Simulation summary

CF2 adsorbed on the bare (110) facet of W (coverage 0.88 per nm², intact) was studied in r²SCAN+rVV10 (remark: at best metastable, as a reacted form is lower in r2SCAN+rVV10), where its shortest C-W bond length between adsorbate and surface equals 2.04 Å, its shortest F-W bond length between adsorbate and surface equals 2.39 Å and its largest Δd(C-F) on adsorption equals 0.106 Å.